Calculated properties

[r2SCAN+rVV10] BiF₅O₃Zn₃ (P2/m, #10): net magnetization = 0.0 μ_B/atom